Within r2SCAN+U, Sr2Fe2O5 (space group Pbam) is found to have a stiffness matrix element C<sub>11</sub> of 202 GPa, a stiffness matrix element C<sub>12</sub> of 60.7 GPa, a stiffness matrix element C<sub>13</sub> of 96.4 GPa, a stiffness matrix element C<sub>22</sub> of 179 GPa, a stiffness matrix element C<sub>23</sub> of 123 GPa and a stiffness matrix element C<sub>33</sub> of 176 GPa.
Within DFT-r2SCAN, SrPtIn (space group P-62m) is found to have a mean Sr Bader volume of 18.3 Å3, a mean Pt Bader volume of 31.0 Å3 and a mean In Bader volume of 23.9 Å3.
MgTe (space group P42/mnm) was studied in r2SCAN + spin-orbit coupling, where its spin-orbit-induced spin splitting in the valence band equals 0.00 meV, its VB spin-splitting coefficient α equals 0.00 eV Å, its spin splitting Δ<sub>CB</sub> equals 0.00 meV and its k-linear conduction-band spin-splitting coefficient equals 0.00 eV Å.
Y2RhB10 (space group Pbam) was studied in DFT-r2SCAN, where its stiffness matrix element C<sub>44</sub> equals 68.0 GPa, its stiffness matrix element C<sub>55</sub> equals 71.3 GPa and its stiffness matrix element C<sub>66</sub> equals 212 GPa.